First-principles data

1. orthorhombic strontium hafnate(001) slab (space group Pnma): the study of adsorption in HSE06+D4 (starting from r²SCAN's structures) adsorption energy of H by HSE06+D4 0.734 eV